Simulation summary

trigonal Ni2Al3 in P-3m1, trigonal, unsupported Ø 0.84 nm nanowire with [0001] axial orientation, made, 20-atom Al12Ni8 repeat unit / PBEsol on rescaled r²SCAN geometries (remark: not checked against measurements) / excess energy over the bulk crystal (0 K) 0.852 eV/atom / excess energy per nominal surface area (0 K) 2.12 J/m²